Computed values

[r²SCAN] Bi₂In₂CoAg (F222, #22): cell volume per atom = 23 Å³ per atom